Simulation summary

compound, system, theory, remark, result
self-trapped holes (a peroxide at charge +2) in amorphous Ga-Zn oxide (Ga:Zn = 1:2), -, HISS, "a learned potential made the glass; not checked against measurements, and a related check on crystals missed", standard deviation of the transition level ε(+2/0) over sites at the valence band maximum 0.31 eV; standard deviation over sites at the valence band maximum of the transition level ε(+2/0) relative to the VBM 0.31 eV
amorphous As₂Se₃ network, "one CO molecule, at one cell's bottleneck, centred 2.27 Å from the nearest atom of the undisturbed glass, closest contact C to As 2.84 Å, at the transition state", r²SCAN+rVV10, "a learned potential made the glass; one of the path's saddles is unconfirmed, so the barrier may be too low; a lower path may be missing", total Bader charge of the molecule -0.14 e; bond length of the molecule 1.147 Å; greatest distance moved by any atom of the glass 1.07 Å; E_strain (glass) 0.43 eV
amorphous Ga-Zn oxide (Ga:Zn = 1:1), "Zn atom (bonded to 4 O at 1.91 to 2.01 Å), defect-free, quenched sample 6", HSE06 on r²SCAN geometries, such values missed their lab check; a learned potential made the glass, ⁶⁷Zn NMR quadrupolar coupling parameter C_Q 19.1 MHz
3C-silicon carbide, "Mn substitutional on Si (Mn_Si), net spin 2 μB at charge +1 and 3 μB at charge 0", hybrid DFT (HSE06), such energies were too low in their lab check, "vertical emission energy for radiative capture of an electron by the defect in charge state +1 0.69 eV; Franck-Condon photoionization energy for electron release from charge 0 1.43 eV; Eem^vert (h⁺ capture, initial q = 0) 0.79 eV; vertical photoionisation energy for hole release from charge state +1 1.54 eV"
rock salt GaN with Sr on 4.17% of the cation sites and Hf on 4.17% of the cation sites, "stress-free, one quasi-random Ga44Sr2Hf2N48 cell", DFT (r2SCAN), not checked against measurements, a-axis length 4.293 Å
interstitial C near the SiO₂ interfaces with the +c and −c polar faces of 4H-SiC (interface model 3), "0.6 Å into the amorphous SiO2 from interface 2, the C face, (000-1), of 4H-SiC against SiO2, bonded to 1 C + 1 O at charge +2, bonded to 1 C + 1 H + 2 Si at charge -2, Fermi level at the VBM of 4H-SiC, against graphite", hybrid DFT (HSE06), one site in one model; includes a wider rearrangement of the stack; not checked against measurements, defect formation energy in charge state 0 2.91 eV
the aqueous cleavage of the Sn-N bond of SnF3-NHSn(OH)3 (a cluster model of the oxidised surface of a nitride of Sn) by HF2⁻, "3 further explicit waters, etchant at 1 mol/L, a path on which the metal first binds the new group", ωB97M-V/SMD//B3LYP-D4, "this method missed its lab check; includes the metal's uptake of water; the metal may hold too few waters; forms with a further bridge, which can be much lower, were left out", electronic energy of the post-reaction complex with respect to the separated reactants -346.6 kJ mol⁻¹
"initially bare Ru(10-10), after adsorbing 17.4 N per nm²", 0.92 nm² cell, rev-vdW-DF2//r²SCAN+rVV10, "a rebuilt layer, which a real surface needn't reach; r2SCAN+rVV10 missed its lab check on level shifts; r2SCAN+rVV10's magnetism here may be an artefact", vacuum level relative to the Fermi level 5.54 eV; Φ(modified) − Φ(unmodified) 0.52 eV